K4Fe(P3O9)2·4H2O in P-1 (temperature: 100) was studied in r2SCAN+U (remark: without scattering by spins), where its lattice thermal conductivity along the most conductive direction at 100 K (BTE, r2SCAN+U) equals 1.74 W/m-K, its r2SCAN+U BTE mean phonon thermal conductivity at 100 K neglecting phonon-isotope scattering equals 1.50 W/m-K, its κL along a at 100 K (BTE, r2SCAN+U) equals 1.49 W/m-K, its r2SCAN+U phonon thermal conductivity in the b direction at 100 K from the Boltzmann transport equation equals 1.40 W/m-K and its r²SCAN+U Boltzmann transport lattice thermal conductivity κ_lat along [001] at 100 K equals 1.63 W/m-K.